DFT results

BaCu₂O₂ [I4₁/amd, #141], [001], [100] shear strain component = +6.75% by r2SCAN → static ε_r 14.7
BaMg₂P₂ [I4/mmm, #139] by r2SCAN+rVV10 → cell volume per atom 23.8 A^3/atom
ordered Zn₀.₂₅Cd₀.₇₅As₂ [P3̄m1, #164] by PBEsol → cell volume per atom 20.6 A^3/atom
Lu₂BrClI₄ [Pm, #6] by HSE06+D3(BJ) → conduction-band effective mass 0.77 mₑ